Computed values

| formula | space group | method | result |
|---|---|---|---|
| Ca2CdIrO6 | R-3 | r2SCAN shifted to the HSE06 gap | n<sub>o</sub>(589 nm) 3.01; n (E ∥ c, λ = 589 nm) 3.05 |
| monoclinic AgV<sub>2</sub>O<sub>6</sub> | C2/c, monoclinic | r2SCAN shifted to the HSE06 gap | index of refraction at 589 nm along a principal axis tilted 21° from a 2.08; refractive index along the b axis at 589 nm 2.26; n at 589 nm along the indicatrix axis 45° from the crystallographic c axis 2.47 |
| BaAgZnF7 | P21/c | r2SCAN shifted to the HSE06 gap | index of refraction at 589 nm along a principal axis tilted 26° from a 1.86; refractive index along the b axis at 589 nm 1.89; n at 589 nm along the indicatrix axis 29° from the crystallographic c axis 1.94 |
| triclinic HgPuI<sub>3</sub> | P-1, triclinic | r2SCAN+rVV10 shifted to the HSE06 gap | index of refraction at 589 nm along a principal axis tilted 23° from a 1.77; n at 589 nm along the indicatrix axis 36° from the crystallographic c axis 1.88; index of refraction at 62° to the b-axis for a wavelength of 589 nm 2.15 |
| monoclinic Cu2GeS3 | Cc | r2SCAN shifted to the HSE06 gap | refractive index (589 nm, nearly ⊥ bc plane) 3.25; n at 589 nm along the indicatrix axis 8° from the crystallographic c axis 3.63; refractive index along the b axis at 589 nm 3.57 |
| In3SCl7 | P3m1 | r2SCAN+rVV10 shifted to the HSE06 gap | n<sub>o</sub>(589 nm) 1.99; n (E ∥ c, λ = 589 nm) 1.95 |
| monoclinic C<sub>4</sub>H<sub>8</sub>N<sub>2</sub>O<sub>6</sub>U | C2/c, monoclinic | r2SCAN+rVV10 shifted to the HSE06 gap | refractive index along the b axis at 589 nm 1.72; index of refraction at 589 nm along a principal axis tilted 50° from a 1.80; n at 589 nm along the indicatrix axis 36° from the crystallographic c axis 1.93 |
| monoclinic LaBeThN<sub>3</sub> | P2<sub>1</sub>/m, monoclinic | r2SCAN shifted to the HSE06 gap | n (E ∥ c, λ = 589 nm) 2.82; refractive index along a* (λ = 589 nm) 2.91; refractive index along the b axis at 589 nm 3.02 |
| monoclinic Bi<sub>2</sub>In<sub>4</sub>S<sub>9</sub> | P2<sub>1</sub>/m, monoclinic | r2SCAN+rVV10 shifted to the HSE06 gap | n at 589 nm along the indicatrix axis 6° from the crystallographic c axis 3.08; refractive index (589 nm, nearly ⊥ bc plane) 3.13; refractive index along the b axis at 589 nm 3.19 |
| triclinic Li<sub>10</sub>Zn<sub>3</sub>Ge<sub>4</sub>O<sub>16</sub> | P1, triclinic | r2SCAN shifted to the HSE06 gap | index of refraction at 20° to the b-axis for a wavelength of 589 nm 1.70; n at 589 nm along the indicatrix axis 13° from the crystallographic c axis 1.71; index of refraction at 589 nm along a principal axis tilted 24° from a 1.72 |
| Rb5PTe | P4/mmm | r2SCAN+rVV10 shifted to the HSE06 gap | n<sub>o</sub>(589 nm) 2.51; n (E ∥ c, λ = 589 nm) 2.64 |
| triclinic Ag<sub>3</sub>Mn(PO<sub>4</sub>)<sub>2</sub> | P-1, triclinic | r2SCAN+U shifted to the HSE06 gap | n at 589 nm along the indicatrix axis 55° from the crystallographic c axis 1.94; index of refraction at 589 nm along a principal axis tilted 21° from a 2.11; n at 589 nm along the indicatrix axis 36° from the crystallographic c axis 2.13 |